Computed values

According to HSE06, the Pt_Ga defect in gallium nitride (charge 0, spin 3/2, about C3v symmetry, nucleus: Ga with 4 N at 1.93 to 1.95 Å, 3.21 Å from the atom with the most spin, mean of 6 alike) (remark: the isotropic part lacks core polarization) has a principal ⁶⁹Ga hyperfine value (smallest in size) of -3.68 MHz, a principal ⁶⁹Ga hyperfine value (middle in size) of -4.53 MHz and a principal ⁶⁹Ga hyperfine value (largest in size) of -6.12 MHz.
At the HSE06 on r²SCAN geometries level, a Ga atom (bonded to 5 O at 1.84 to 2.16 Å) in a-InGaZnO (In:Ga:Zn = 2:2:1) (defect-free, quenched sample 7) (remark: such values missed their lab check; a learned potential made the glass) shows a quadrupole coupling C_Q of ⁷¹Ga of 14.0 MHz.
At the ωB97M-V//ωB97X-D3(BJ) level, the gas-phase dissociation SbFCl⁺ → SbCl⁺ + F (remark: not checked against measurements) shows a dissociation energy at 0 K of 4.24 eV.
At the HSE06 ΔSCF on r²SCAN+rVV10 geometries level, a Cl atom (bonded to Al; accepting an H bond from O; one of 2 alike) of intact adsorbed AlMeCl2 on amorphous Al2O3 with 7.2 OH per nm² (coverage 0.90 per nm²) (remark: not checked against measurements; one small patch, and a learned potential made the glass; the surface is metastable, as it has a lower form) shows a core-level Cl 2p3/2 binding-energy shift (relative to Cl bonded to Al in gaseous AlMeCl2) of -1.54 eV.
According to r²SCAN+rVV10, an isolated slab of 4 cation layers cleaved from bulk rutile TiO₂ (P42/mnm) along the (110) plane (at +2% biaxial strain, bare) (remark: not checked against measurements) has an in-plane stress along the cell's 3.01 Å edge (of the equally strained bulk crystal, positive if tensile) of 11.43 GPa, an in-plane stress perpendicular to the cell's 3.01 Å edge (of the equally strained bulk crystal, positive if tensile) of 11.90 GPa, an in-plane shear stress magnitude along the cell's 3.01 Å edge (of the equally strained bulk crystal) of 0.03 GPa, a surface stress along the cell's 3.01 Å edge (positive if tensile) of 0.54 N/m, a surface stress perpendicular to the cell's 3.01 Å edge (positive if tensile) of -0.65 N/m and a magnitude of the shear surface stress along the cell's 3.01 Å edge of 0.01 N/m.
At the transition-state theory on RPBE//r²SCAN+rVV10 level, the etch step (*O)Si(CH3)3 + HCl(g) → *OH + SiCl(CH3)3(g) (HCl breaking the last Si-O back bond) on α-cristobalite SiO2(101) with 4.9 single silanols per nm² (1.63 nm² cell) (remark: r2SCAN+rVV10 missed its lab check on barriers) shows a log10 of the rate of crossing the barrier in s⁻¹ (from the gas at 1 Torr, per free site, 25 °C) of -23.0, a log10 of the rate of crossing the barrier in s⁻¹ (from the gas at 1 Torr, per free site, 250 °C) of -12.3 and a log10 of the rate of crossing the barrier in s⁻¹ (from the gas at 1 Torr, per free site, 600 °C) of -6.5.
According to r²SCAN + Landauer transport, the Σ51 (117)[1-10] symmetric tilt grain boundary in fcc Ir (remark: this method missed its lab check) has a specific resistance of 0.604 fΩ m², a mean electron reflection probability of 55.2 % and a Landauer conductance per area of 0.9133 ×10¹⁵ S/m².
According to r²SCAN+rVV10, a shorted capacitor of polar (Pca21) Hf0.5Zr0.5O2 (001) between Pt(110) electrodes (8 cation planes thick, ordered alloy, fcc Pt strained to fit the film, abrupt single-domain model, polarization counted from cubic fluorite, at the interface that the polarization points away from) (remark: not checked against measurements; the electrode is strained by up to 5.7%; an electrode reconstructed) has an areal density of contacts from the film's O to the electrode's Pt of 10.1 per nm², a shortest length of contacts from the film's O to the electrode's Pt of 1.99 Å, a mean length of contacts from the film's O to the electrode's Pt of 2.06 Å, an areal density of contacts from the film's Hf to the electrode's Pt of 8.8 per nm², a shortest length of contacts from the film's Hf to the electrode's Pt of 2.95 Å and a mean length of contacts from the film's Hf to the electrode's Pt of 3.42 Å.
At the HSE06 on r²SCAN geometries level, a Zn atom (neighbours O at 1.92, 1.96 and 1.99 Å; H at 2.11 Å; nearest metal In at 2.79 Å; 2.11 Å from the defect) at an O vacancy holding one H (charge 0; as H on metal; the missing O was bonded to 1 In and 3 Zn; nearest metals In at 1.6 Å, Zn at 2.2 Å, Zn at 2.3 Å, Zn at 3.0 Å and In at 3.2 Å) in InGaZnO₄ with an amorphous structure (remark: not checked against measurements; a learned potential made the glass; it may ionize in a larger cell; the isotropic part lacks core polarization; this form is never the stable one in HSE06) shows an isotropic ⁶⁷Zn hyperfine coupling of 133 MHz, a principal ⁶⁷Zn hyperfine value (smallest in size) of 124 MHz, a principal ⁶⁷Zn hyperfine value (middle in size) of 128 MHz and a principal ⁶⁷Zn hyperfine value (largest in size) of 146 MHz.
According to r²SCAN-D4//PBE0-D3(BJ), the gas-phase reaction Co(CO)3(NO) → Co(CO)2(NO) + CO (remark: the same calculation in ωB97M-V missed its lab check; the program warned about an electronic state) has a reaction enthalpy at 298 K of 189.6 kJ/mol.
At the B3LYP-D4/C-PCM level, the second transition state in the aqueous cleavage of the Si-N bond of Si(OSiH3)(NH2)2-NHSiH3 (a cluster model of silicon oxynitride) by water (3 further explicit waters, in pure water, associative path; at this point: H transfer) shows a Si-N distance (bond to the leaving group) of 1.912 Å and a magnitude of the imaginary frequency of 886 cm-1.
According to ωB97X-D3(BJ), gaseous SiH2FI⁻ (doublet, anion of: fluoroiodosilane) has a Hirshfeld spin population on the F atom of 0.08 and a Hirshfeld spin population on the I atom of 0.22.
According to HSE06+D3(BJ)//r²SCAN+rVV10, a 4-atom Ru cluster on Si(111), with one CH3 on each top Si atom (lowest form found, unreacted with the surface) (remark: the same calculation in r2SCAN+rVV10 missed its lab check) has a binding energy per atom against free atoms (positive if bound) of 2.29 eV.
At the r²SCAN + Boltzmann transport with a constant mean free path level, tetragonal Zr₂Au₂In (P4/mbm, tetragonal) (r2SCAN structure) (remark: this method missed its lab check; a component's sign depends on the scattering that is assumed; the bands' parts of the mean Hall coefficient nearly cancel, so unequal scattering could change even its sign; so anisotropic that a polycrystal's value can lie far from the mean) shows an ordinary weak-field Hall coefficient at 295 K (negative if electron-like) (field along a) of 2.28 ×10⁻¹⁰ m³/C, an ordinary weak-field Hall coefficient at 295 K (negative if electron-like) (field along c) of -4.66 ×10⁻¹⁰ m³/C and an ordinary weak-field Hall coefficient at 295 K (negative if electron-like) (averaged over directions) of -0.035 ×10⁻¹⁰ m³/C.
At the LAK on r²SCAN geometries level, an O atom (bonded to 2 In and 2 Zn; 3.69 Å from the defect) at interstitial H (charge -1; as a hydroxyl; nearest metals Zn at 2.3 Å, Zn at 2.4 Å, Zn at 2.5 Å, In at 2.8 Å and Zn at 3.0 Å) in amorphous indium zinc oxide with an atomic In:Zn ratio of 1:2 (remark: such values missed their lab check; a learned potential made the glass; metals trap two of the electrons, and in HSE06 such forms are almost never as stable as charge +1) shows a quadrupole coupling C_Q of ¹⁷O of -3.12 MHz.
According to HSE06, a vacancy of Ge next to interstitial H in α-quartz GeO2 (P3121) (in its lowest form at each charge) (remark: the supercell may bias an open shell's anisotropy; not checked against measurements) has a change in formation energy at a hydrostatic volume change of -1.5% (charge 0) of -40 meV, a change in formation energy at a hydrostatic volume change of +1.5% (charge 0) of 37 meV, a change in formation energy at -2% biaxial strain in the (001) plane (charge 0) of -181 meV, a change in formation energy at +2% biaxial strain in the (001) plane (charge 0) of 159 meV, a change in formation energy at -1% strain under uniaxial stress along [100] in the most favourable orientation (charge 0) of -118 meV and a change in formation energy at +1% strain under uniaxial stress along [100] in the most favourable orientation (charge 0) of -17 meV.
At the r²SCAN-D4/SMD//B3LYP-D4 level, the aqueous oxidation of the Ge-Si bond of Ge(GeH3)2(OH)-SiH3 (a cluster model of SiGe) by HO2⁻ (3 further explicit waters, etchant at 1 mol/L, multistep oxidation) (remark: this method missed its lab check) shows a Gibbs energy of the reactant complex relative to the separated reactants (25 °C) of 0.9 kJ/mol, a Gibbs energy of the first transition state relative to the separated reactants (Si-O forms, 25 °C) of 23.3 kJ/mol, a Gibbs energy of the first intermediate relative to the separated reactants (with the bond whole, 25 °C) of 3.3 kJ/mol, a Gibbs energy of the second intermediate relative to the separated reactants (with the bond broken and nothing in its place, 25 °C) of 0.3 kJ/mol, a Gibbs energy of the third transition state relative to the separated reactants (Ge-O forms and O-O breaks, 25 °C) of 9.6 kJ/mol and a Gibbs energy of the product complex relative to the separated reactants (25 °C) of -441.5 kJ/mol.
According to rev-vdW-DF2//r²SCAN+rVV10, (ethylcyclopentadienyl)(pyrrolyl)ruthenium adsorbed on amorphous Si3N4 with 4.3 NH2 and 4.3 NH per nm² (1.16 nm² cell) (remark: not checked against measurements; one patch of a glass that a learned potential made; the slab has a lower form) has a molecular adsorption energy (negative if bound) of -0.86 eV.
At the r²SCAN+rVV10 level, polar orthorhombic (Pca21) Hf₀.₅Zr₀.₅O₂ with Ce on 6.25% of the cation sites ((111) film at -3% biaxial strain, one quasi-random Hf15Zr15Ce2O64 cell, lowest unconstrained path found for polarization reversal in 32 formula units) shows a volume per cation site (at the transition state) of 33.31 Å³ and a calculated band gap (at the transition state) of 2.44 eV.
According to B3LYP-D4/C-PCM, the first TS on the Si–Ge cleavage pathway for water attack on the SiGe model cluster SiH₂(OH)-Ge(SiH₃)₃ in aqueous solution (3 further explicit waters, in pure water, associative path; at this point: Si-O forms) (remark: the vibrations don't confirm a saddle) has a Si-Ge distance (bond to the leaving group) of 2.476 Å, a magnitude of the imaginary frequency of 16 cm-1, a Si-O distance (forming bond) of 2.128 Å and an angle between the forming bond and the bond to the leaving group of 178 degrees.
At the r²SCAN+rVV10//rev-vdW-DF2 level, the SiClCH₃* → CH₃* + SiCl* reaction on silicon-terminated IrSi(011) (axes b < a < c) (remark: not checked against measurements) shows a reaction energy (each species adsorbed separately) of 0.14 eV.
According to r²SCAN+rVV10, an N atom (bonded to N) of intact adsorbed N2 on bare AlN(101̄0) surface (coverage 1.08 per nm²) has a bond length N-N of 1.09 Å and a height above the adsorbate-free surface's top heavy atom of 2.9 Å.
According to r²SCAN, a single interstitial Cu atom in a-MgSiO₃ (charge +1, mean over cells) (remark: not checked against measurements; a learned potential made the glass) has a barrier to migrate 10 Å from its lowest site of 1.87 eV.
According to PBE0-D3(BJ)//ωB97X-D3(BJ), the capture of a free electron by vapor-phase Fe(C₂H₄)(CO)₄ with dissociation to Fe(C₂H₄)(CO)₃⁻ + CO (remark: not checked against measurements; the double hybrid and the other functionals disagree) has a thermochemical threshold energy at 0 K of -0.57 eV.